Computed values

Formula; Space group; System; Functional; Remark; Result
OH-covered monoclinic HfO₂(-111) (2.3 terminal OH nm⁻², 2.3 bridging OH nm⁻²); -; band of the Hf-O stretch of OH bonded to Hf (one mode per cell) at the reacting site after the step O-H* + O-Hf(OH)3* → (O)2Hf(OH)2* + H2O (earlier: HfCl4 binds at O-H and loses Cl as HCl, then H2O replaces the grafted group's Cl with OH, releasing HCl (three times)), lateral cell size 1.3 nm²; DFT-PBEsol; "not checked against measurements; the product may have lower forms"; per-cell infrared absorption intensity for light polarized normal to the surface 92 km/mol
silicon; -; Si–Au complex (Siᵢ–Au_Si), most stable geometry for each charge state; DFT-r2SCAN; -; "lowest eigenvalue of the elastic dipole tensor in charge state -1, with the Fermi level at the VBM (positive for lattice expansion) 5.0 eV; P_2 (principal elastic dipole components ordered P_1 ≤ P_2 ≤ P_3, positive = expansive), q = -1, E_F = E_VBM 5.0 eV; P_max(q = -1, E_F = E_VBM), largest eigenvalue of the elastic dipole tensor (positive = expansion) 15.2 eV"
gallium nitride; -; N–Al complex (Nᵢ–Al_Ga), charge +1, Cs symmetry, local vibrational mode: the 2nd highest of 6, mainly a stretch of N-Al; DFT-r2SCAN; may lie within the host's longitudinal optical band; "fraction of the mode's kinetic energy on one N atom 1.85 Å from the defect Al atom 0.34; fraction of the mode's kinetic energy localized on the defect's Al atom 0.23; proportion of the vibrational mode's kinetic energy carried by an N neighbour 1.86 Å away from the Al of the defect (greater share of 2 such neighbours) 0.11; kinetic energy distribution (KED) fraction for the more weakly contributing of 2 N atoms located 1.86 Å from the defect Al 0.09; angle between the c axis and the displacement of the defect Al atom 90 °"
hydroxylated (111) face of MgO with fluorine in place of 3.3 of the original 13.1 bridge-bonded OH groups per square nanometer; -; removal of one surface atom as MgF2(g), lateral cell area of 0.92 nm²; HSE06//r²SCAN+rVV10; "not checked against measurements; an upper bound"; minimum removal energy over the sites sampled, any ligands coming from the surface 7.13 eV
alpha-Al2O3; R-3c; Mg on Al's site next to interstitial H, net spin 0 μB at charge 0 and 1 μB at charge -1, in a metastable form at charge 0; DD-r²SCAN; "one charge is never the lowest (negative U); such values missed their lab check"; "vertical electron photoionization energy of the defect in charge state -1 7.33 eV; E_em for hole capture at q = -1 (vertical, if radiative) 2.82 eV"
α-cristobalite SiO₂(101) with single silanols (one OH per surface Si) at 4.9 per nm²; -; "reaction O-VCl3* + H2O → O-VCl2(OH)* + HCl (co-reactant's ligand exchange; following O-H* + VCl4 → O-VCl3* + HCl; the grafted V is bonded to one O and one OH of the surface), 1.63 nm² slab cell"; transition-state theory on HSE06-D3(BJ)//r²SCAN+rVV10 with a ωB97M-V cluster correction; "r2SCAN+rVV10 missed its lab check on barriers; the products lie above the transition state"; "log10(rate/s⁻¹) per free site from the gas at 1 Torr, 200 °C 3.8; log10(rate/s⁻¹) per free site from the gas at 1 Torr, 300 °C 3.4; log10(rate/s⁻¹) per free site from the gas at 1 Torr, 400 °C 3.2; lg(k/s⁻¹), adsorbed state → TS, at 100 °C 2.4; lg(k/s⁻¹), adsorbed state → TS, at 200 °C 4.5; lg(k/s⁻¹), adsorbed state → TS, at 300 °C 5.8"
OSG (SiCOH) with a Si-CH₂-Si to Si-O-Si ratio of 1:3 (Si₃₂C₁₆O₄₈H₃₂ cell); -; reaction Si-O + CH3OH → Si-OCH3 + H-O of one molecule with one Si-O bond, before the molecule arrives, at one 1.63 Å bond selected for its low-energy transition state, attacked Si coordinated to 4 O, leaving O to 2 Si at 134° to that bond; r²SCAN+rVV10; the glass is a bond-switching model; "partial charge of the attacked silicon from Bader analysis 3.27 e; Bader charge q(O) of the leaving atom -1.63 e"
3R-molybdenum disulfide; -; Ce-for-Mo substitution; r²SCAN+rVV10 with HSE06 band edges; "not converged with the cell's size; less sure for a partly filled d or f shell; a lower state may be missing; not checked against measurements"; "charge-state transition level (-/0) referenced to the VBM 0.10 eV; charge-state transition level (-/0) under the CBM 1.32 eV"
diffusion of Li along the fcc Rh Σ5 (210)[001] symmetric tilt GB; -; -; RPBE; the same calculation in r2SCAN missed its lab check; "migration barrier of the Li_Rh–V_Rh complex in the [001] direction 1.19 eV; migration barrier of the Li_Rh–V_Rh complex in the [1-20] direction 1.53 eV; activation energy for migration of the Li interstitial or interstitialcy along [001] 1.28 eV; activation energy for migration of the Li interstitial or interstitialcy along [1-20] 1.68 eV"
antipolar Pbca-ZrO₂ with 6.25% of the host cations replaced by thulium and 1.56% of the oxygen sites left vacant to compensate; -; fully relaxed Zr₃₀Tm₂O₆₃ supercell, one special quasi-random structure; DFT-PBEsol; not checked against measurements; energy above the polar orthorhombic phase (Pca2_1) -7.1 meV per formula unit
bare Pd(111); -; "Cl atom (in Cl3Si; bonded to Si; one of 2 alike) of reacted Si2Cl6 (split into Cl3Si (on Pd), 2 × Cl (on Pd) and ClSi (on Pd)), coverage 0.95 per nm²"; RPBE ΔSCF on r²SCAN+rVV10 geometries; "its lab check passed, but had no case like this; other products may be lower"; Cl 2p3/2 core-level binding energy relative to E_F (calibrated against one experimental peak) 198.31 eV
*SiH₃N(CH₃)₂ decomposition to *N(CH₃)₂ + *SiH₃ over the Si-terminated (10-12) facet of TaSi₂ already covered by 17.7 Ta adatoms per nm²; -; simulation cell of 1.53 nm² in the surface plane; optB88-vdW//rev-vdW-DF2; "the same calculation in rev-vdW-DF2 missed its lab check on clean surfaces' barriers; an adsorbed state may be short-lived; it may split as it lands; the layer has a lower arrangement that the search missed; further bonds break past the saddle"; reaction barrier measured from the adsorbed reactant 0.25 eV
ruthenium monosilicide; Pm-3m, No. 221; vacancy-mediated migration of Ge, substitutional on the Ru site, paired with V_Ru; optB86b-vdW on r²SCAN geometries; "not checked against measurements; may not be converged with the cell's size"; impurity–vacancy binding energy (positive if attractive) 0.29 eV
acetylacetone (enol) adsorbed on amorphous Ta2O5 with 4.7 OH per nm²; -; adsorbed without dissociation, 0.79/nm²; r²SCAN+rVV10; "one small patch, and a learned potential made the glass; the surface is metastable, as it has a lower form"; "adsorbate net charge from Bader analysis 0.07 e; shift in the local vacuum level above the surface upon adsorption -0.09 eV"
Pb single atom + V_S(top) in free-standing 1T-TiS₂ monolayer; -; where the adatom comes to rest after approaching the upper face; r²SCAN+rVV10; -; "net Bader charge of Pb 0.59 e; shortest lead–sulfur distance 2.78 Å; shortest lead–titanium distance 3.23 Å"
F-43m InSb containing 4.5×10²⁰ cm⁻³ of Sn_Sb defects (3.12% of Sb sites); -; without spin-orbit coupling, r2SCAN+rVV10 cell size and shape kept as before doping, periodically spaced neutral dopants; TASK on r²SCAN geometries; not checked against measurements; "valence band maximum minus Fermi energy for the pristine crystal with an equal number of holes in the rigid-band picture 0.210 eV; DOS at the Fermi level in the rigid-band approximation (undoped host, same hole density) 3.4e+21 per eV per cm³"
Mg-substituted polar orthorhombic Hf₀.₂₅Zr₀.₇₅O₂ with Mg on 3.12% of cation sites and 1.56% of the O sites vacant to compensate it; -; zero stress, single Zr₂₄Hf₇MgO₆₃ SQS, homogeneous polarization switching via the tetragonal phase; DFT-r2SCAN; not checked against measurements; "polarisation switching barrier 37.9 meV per formula unit; relative energy of the reversed state (initial state = 0, dopants not redistributed) 9.7 meV per formula unit; c-axis spontaneous polarization, half the polarization change on switching 47.5 μC cm⁻²"
clean TiN(100) slab; -; "N atom (in C10H24N3W; bonded to C and W, and to Ti of the surface) of the adsorbed product of the step W(NtBu)2(NMe2)2 → W(NtBu)2(NMe2)* + NMe2*, adsorbate coverage of 0.86 per nm²"; PBEsol ΔSCF on r²SCAN+rVV10 geometries; "not checked against measurements; the product may have lower forms"; core-level N 1s binding-energy shift (relative to N bonded to C and W in gaseous W(NtBu)2(NMe2)2, after adding the adsorbate-free surface's work function) -1.70 eV
Al(MeCp)Cl2 adsorbed on Al-terminated D023-ZrAl3(110); -; -; rev-vdW-DF2; -; "minimum adsorbate–surface Al–Zr distance 2.81 Å; shortest bond from adsorbate Al to surface Al 2.83 Å; minimum adsorbate–surface Cl–Al distance 2.36 Å; length of the longest C-C bond within the adsorbed species 1.49 Å; adsorbate Al–C bond length 2.09 Å; longest Al-Cl bond length in the adsorbate 2.44 Å"
C2H5 adsorbed on Ru(0001) precovered with 4.9 I per nm²; -; 1.02 nm² cell; r²SCAN+rVV10//rev-vdW-DF2; the same calculation in rev-vdW-DF2 missed its lab check on clean surfaces; "formation energy referenced to gas-phase CH₄ and H₂ 1.50 eV; change in E_ads with respect to the pristine surface (positive = less strongly bound) 0.78 eV"
distorted, bare (100) slab of cubic TaN; -; "C atom (bonded to H, 2 C and Mg; one of 4 alike) of intact adsorbed MgCp2, adsorbate coverage of 0.65 per nm²"; PBEsol ΔSCF on r²SCAN+rVV10 geometries; "its lab check passed, but had no case like this; the thin slab distorts; the surface is metastable, as it has a lower form; partly dissociated, with a bond stretched by over 18%; the slab is probably too thin, so it may be 0.4 eV off"; C 1s core-level binding energy relative to E_F (calibrated against one experimental peak) 285.17 eV
silicon-rich hydrogenated amorphous silicon nitride (SiN:H) with 13% H (modelled as Si52N56H16); -; reaction Si-Si + NH3 → Si-NH2 + H-Si of one molecule with one Si-Si bond, at one 2.36 Å bond picked as typical, with the attacked Si bonded to 1 H, 2 N and 1 Si, and the leaving Si to 3 N and 1 Si at angles of 104°, 107° and 116° to the bond; PBE0-D3(BJ) on r²SCAN+rVV10 geometries; "barely checked against measurements; the glass is a bond-switching model; probably about 0.2 eV too low, to judge by coupled cluster on molecules"; "transition state energy E_TS (referenced to the free gas and pristine glass) 2.11 eV; transition-state energy above the molecule's lowest state beside the bond 1.29 eV"
amorphous Ga-Zn-O with Ga:Zn = 5:1; -; "O atom (bonded to 2 Ga and 1 Zn; 2.78 Å from the defect) at an O vacancy with one H 3.9 Å away (charge -1; as H on metal; the missing O was bonded to 2 Ga and 2 Zn; the metals nearest to the vacant site are Ga at 1.4 Å, Ga at 1.7 Å, Ga at 2.1 Å, Ga at 3.0 Å and Ga at 3.6 Å)"; LAK on r²SCAN geometries; "such values missed their lab check; a learned potential made the glass; metals trap two of the electrons"; ¹⁷O quadrupole coupling constant (C_Q) 3.70 MHz
4H-silicon carbide; P6₃mc, No. 186; B–As complex (B_C–As_Si), on the quasi-cubic site of C and the quasi-cubic site of Si, net spin 1 μB at charge +1 and 0 μB at charge 0; DFT-r2SCAN; one charge would lose its carrier to a band; "generalized coordinate change ΔQ, charge states +1/0 0.45 amu^½ Å; peak atomic displacement for the +1/0 charge-state pair 0.04 Å"
HfO₂ film on the Si(001) substrate; -; "Hf atom (bonded to 7 O at 2.03 to 2.35 Å; 2.8 Å from the defect's centre; 3.1 Å into the amorphous HfO2 from the interface) at an O vacancy with added H (charge +1; 1.7 Å into the amorphous HfO2 from the interface) in a stack"; PBEsol ΔSCF on HSE06 geometries; "atoms' shifts narrowly missed their lab check; one small model of the interface; atoms move off their sites; the passivant doesn't stay bonded at the defect; the frozen core made Hf's shifts 21% too large in test molecules"; "ΔBE(Hf 4f) vs. the interior mean of defect-free amorphous HfO₂ 0.18 eV; initial-state contribution to the Hf 4f core-level shift relative to the mean line position inside defect-free amorphous HfO₂ 0.37 eV; Hf 4f final-state shift, referenced to the mean peak position in the interior of the pristine amorphous HfO₂ -0.19 eV"
V_O defect in the vicinity of the interface between Al₂O₃ and the As-terminated (001) surface of GaAs; -; a-Al₂O₃, 2.5 Å from interface 1 = upper As-terminated GaAs(001) surface in contact with Al₂O₃, 3×Al coordination; DFT-r2SCAN; "one site in one model; one charge is only metastable; the same calculation in HSE06 missed its lab check"; thermodynamic charge transition level ε(+1/0) referenced to the GaAs valence band maximum -0.82 eV
the gas-phase insertion Pt(MeCp)(CH3)3 + SiHCl → Pt(SiHClCH3)(MeCp)(CH3)2; -; -; transition-state theory with Eckart tunneling on PW6B95-D3(BJ)//ωB97X-D3(BJ); "the same calculation in ωB97M-V missed its lab check on rates; may be far slower at low pressure"; "log10(k_∞/cm³ molecule⁻¹ s⁻¹) at 100 °C -15.7; log10(k_∞/cm³ molecule⁻¹ s⁻¹) at 200 °C -15.7; log10(k_∞/cm³ molecule⁻¹ s⁻¹) at 300 °C -15.6; log10(k_∞/cm³ molecule⁻¹ s⁻¹) at 400 °C -15.6"
amorphous In-Ga-O with In:Ga = 1:5; -; "H atom (of a hydroxyl; nearest O at 1.027 and 1.52 Å; its O has Ga at 1.84 Å (which has 4 O), Ga at 1.89 Å (5 O)) at interstitial H (charge +1; as a hydroxyl; nearest metals Ga at 2.3 Å, Ga at 2.5 Å, In at 2.8 Å, Ga at 2.8 Å and In at 3.3 Å)"; LAK on r²SCAN geometries; "such values missed their lab check, which had only other elements; a learned potential made the glass; includes a lasting rearrangement of the glass"; "²H C_Q 0.136 MHz; η_Q 0.21"
short-circuited Pd/PbZr₀.₅Ti₀.₅O₃/Pd heterostructure (tetragonal P4mm film, all layers (001)-oriented); -; 16 cation planes thick, ending in (Zr,Ti)O2 below and PbO above, ordered alloy, fcc Pd strained to fit the film, single domain, polarized away from the top interface; LDA on r²SCAN+rVV10 geometries; "the same calculation in HSE06 missed its lab check; an interface reacted"; "electron barrier height for polarization directed away from the interface 1.49 eV; electron SBH at the interface on the head side of the polarization vector 0.33 eV; hole SBH at the interface on the tail side of the polarization vector 0.85 eV; Φ_p (P pointing toward the interface) 2.01 eV"
transition state of the gas-phase protolysis Ni(CH2CHCH2)Cp + HN(CH3)2 → Ni(N(CH3)2)Cp + CH3CHCH2; -; triplet pathway; ωB97X-D3(BJ); -; "r(Ni–C) for the bond being broken 2.25 Å; Mayer bond order of the breaking Ni–C bond 0.68; r(H–N) for the bond being broken 1.39 Å; Mayer bond order of the breaking H–N bond 0.29; length of the forming Ni–N bond 1.96 Å; Mayer bond index for the forming Ni-N bond 0.60"
amorphous In-Zn-O with In:Zn = 1:1; -; "Zn atom (bonded to 4 O; 2.53 Å from the defect) at interstitial H (charge -1; as a hydroxyl; nearest metals Zn at 2.3 Å, Zn at 2.5 Å, In at 2.8 Å, Zn at 3.3 Å and In at 3.3 Å)"; DFT-r2SCAN; "such values missed their lab check; a learned potential made the glass; it may ionize in a larger cell; metals trap two of the electrons, and in HSE06 such forms are almost never as stable as charge +1"; "C_Q (e²qQ/h) of ⁶⁷Zn 20.1 MHz; η_Q 0.40"
bare (111)-oriented platinum surface; -; ordered monolayer of the amine C10H6F17N (R-NH2 → RNH2*, R = 1H,1H,2H,2H-perfluorodecyl), molecular coverage 3.75 nm⁻², 1 per periodic cell; optB88-vdW on rev-vdW-DF2 geometries; not checked against measurements; ΔE_rxn per molecule (vs uncoated surface + gas, negative if favourable) -2.24 eV